Calculated properties

We ran r²SCAN+rVV10 with dielectric-dependent hybrid r²SCAN band edges on the tetragonal AlInP2(100) [zincblende (110)]/tetragonal AgInS2(110) heterointerface (remark: not checked against measurements) and found that its valence-band offset (AlInP2 minus AgInS2) is 0.45 eV and its conduction-band offset (AlInP2 minus AgInS2) is 1.06 eV. We ran r²SCAN with HSE06 band edges on MnSi/3C-SiC(110) (remark: this method failed its lab check) and found that its Ec − EF at the interface is 0.35 eV and its EF − Ev at the interface is 1.87 eV.